Computed values

[SevenNet-0 (machine-learned potential)] orthorhombic F6GeSr [Immm, no. 71]: atomic volume = 19 Å^3/atom
[DFT-HSE06] orthorhombic ordered CoNiGe0.5Si1.5 [Fmm2, no. 42], (110)-oriented surface, 4.4 Å film (remark: doubtful): spin polarization near the Fermi level = 5.69 %
[DFT-PBEsol] orthorhombic ordered In0.4Ga0.2Al0.4As [Imm2, no. 44]: longitudinal sound velocity vl (polycrystalline) = 4.745 km s⁻¹, S-wave velocity of the polycrystalline material = 2.638 km s⁻¹, elastic Debye temperature θD = 300.0 K
[DFT-r2SCAN] tetragonal Cr4GaNiS8 [I-4m2, no. 119], neutral vacancy on the sulfur sublattice (next to 3 Cr and 1 Ga), 28-atom cell: total magnetization of the cell = 26 Bohr magnetons, largest atomic spin magnetic moment = 2.954 Bohr magnetons